compound, space group, case, functional, result
Ag2SnAs2, "P-3m1, trigonal", -, SevenNet-0 (machine-learned potential), Hill shear modulus 16.66 GPa; VRH Young's modulus 45.56 GPa; C11 72.65 GPa; C12 47.92 GPa; C13 49.02 GPa; C33 78.16 GPa
Nb5RuSi2, "P-4m2, tetragonal", -, MACE-MPA-0 (machine-learned potential), Hill shear modulus 85.71 GPa; VRH Young's modulus 226.0 GPa; C11 360.4 GPa; C12 121.8 GPa; C13 127.7 GPa; C33 389.8 GPa
Cu6TiIn, "Pmm2, orthorhombic", 1/1 SL, PET-OMAD-S (machine-learned potential), Hill shear modulus 39.27 GPa; VRH Young's modulus 107.2 GPa; Γ-point frequency of the computational cell's topmost phonon branch 257.3 cm^-1; Voigt-Reuss-Hill Poisson ratio ν_VRH 0.364; aggregate compressional wave velocity V_P 4.609 km/s; transverse acoustic velocity v_T in polycrystalline form 2.129 km/s
TiRhCu4, "F-43m, cubic", -, PET-OMat-S (machine-learned potential), Hill shear modulus 54.98 GPa; VRH Young's modulus 147.8 GPa; C11 254.2 GPa; C12 109.7 GPa; C44 45.76 GPa; Voigt-Reuss-Hill Poisson ratio ν_VRH 0.344
Ti8CoIr, P21/m, 2 + 2 superlattice, MACE-MPA-0 (machine-learned potential), Hill shear modulus 44.57 GPa; VRH Young's modulus 121.0 GPa; Voigt-Reuss-Hill Poisson ratio ν_VRH 0.357; aggregate compressional wave velocity V_P 5.461 km/s; transverse acoustic velocity v_T in polycrystalline form 2.575 km/s; Debye temperature from elastic constants 344.8 K
LiSeAsS, Pm, -, LDA, Hill shear modulus 25.68 GPa; VRH Young's modulus 64.06 GPa; Voigt-Reuss-Hill Poisson ratio ν_VRH 0.247; aggregate compressional wave velocity V_P 4.266 km/s; transverse acoustic velocity v_T in polycrystalline form 2.471 km/s; Debye temperature from elastic constants 305.8 K
MgP2, "I4_122, tetragonal", -, HSE06, Hill shear modulus 25.06 GPa; VRH Young's modulus 64.38 GPa; C11 61.38 GPa; C12 44.18 GPa; C13 34.23 GPa; C33 106.6 GPa
BaSrO2, "P-6m2, hexagonal", 3/3 SL, r2SCAN, Hill shear modulus 37.68 GPa; VRH Young's modulus 97.96 GPa; Voigt-Reuss-Hill Poisson ratio ν_VRH 0.300; aggregate compressional wave velocity V_P 4.807 km/s; transverse acoustic velocity v_T in polycrystalline form 2.571 km/s; Debye temperature from elastic constants 322.0 K
NaLiLaBiSe4, "Pm, monoclinic", 2/2 SL, PET-OMat-S (machine-learned potential), Hill shear modulus 16.88 GPa; VRH Young's modulus 43.07 GPa; Voigt-Reuss-Hill Poisson ratio ν_VRH 0.276; aggregate compressional wave velocity V_P 3.190 km/s; transverse acoustic velocity v_T in polycrystalline form 1.775 km/s; Debye temperature from elastic constants 196.5 K
Hf4Co2NiPt, "Pm, monoclinic", 1/1 SL, MACE-MPA-0 (machine-learned potential), Hill shear modulus 46.41 GPa; VRH Young's modulus 126.7 GPa; Γ-point frequency of the computational cell's topmost phonon branch 199.5 cm^-1; Voigt-Reuss-Hill Poisson ratio ν_VRH 0.365; aggregate compressional wave velocity V_P 4.035 km/s; transverse acoustic velocity v_T in polycrystalline form 1.862 km/s
BaCa2Zn2CdIn, "R3m, rhombohedral", 1/1 SL, PET-MAD-S 1.6 (machine-learned potential), Hill shear modulus 15.98 GPa; VRH Young's modulus 40.81 GPa; Γ-point frequency of the computational cell's topmost phonon branch 176.7 cm^-1; Voigt-Reuss-Hill Poisson ratio ν_VRH 0.277; aggregate compressional wave velocity V_P 3.376 km/s; transverse acoustic velocity v_T in polycrystalline form 1.875 km/s
TiCo2CuAlGa, Pmc21, 2 + 2 superlattice, PET-OMat-S (machine-learned potential), Hill shear modulus 44.85 GPa; VRH Young's modulus 121.6 GPa; Voigt-Reuss-Hill Poisson ratio ν_VRH 0.356; aggregate compressional wave velocity V_P 5.331 km/s; transverse acoustic velocity v_T in polycrystalline form 2.523 km/s; Debye temperature from elastic constants 361.3 K
Ba2Pt2InSnGe4, "P4mm, tetragonal", 1/1 SL, PET-MAD-S 1.6 (machine-learned potential), Hill shear modulus 34.20 GPa; VRH Young's modulus 89.05 GPa; Voigt-Reuss-Hill Poisson ratio ν_VRH 0.302; aggregate compressional wave velocity V_P 3.791 km/s; transverse acoustic velocity v_T in polycrystalline form 2.019 km/s; Debye temperature from elastic constants 234.3 K
ZrNbC, "P-3m1, trigonal", 2/2 SL, PET-OMat-S (machine-learned potential), Hill shear modulus 55.82 GPa; VRH Young's modulus 150.5 GPa; C11 311.9 GPa; C12 92.89 GPa; C13 91.02 GPa; C33 310.9 GPa
TaAu4Ag, "P4/mmm, tetragonal", -, PET-MAD-S 1.6 (machine-learned potential), Hill shear modulus 34.72 GPa; VRH Young's modulus 95.45 GPa; C11 183.5 GPa; C12 104.2 GPa; C13 103.1 GPa; C33 157.0 GPa
V2Cr2GaSnC2, "P-3m1, trigonal", 2/2 SL, PET-OMat-S (machine-learned potential), Hill shear modulus 80.85 GPa; VRH Young's modulus 203.9 GPa; C11 256.6 GPa; C12 82.56 GPa; C13 88.39 GPa; C33 247.0 GPa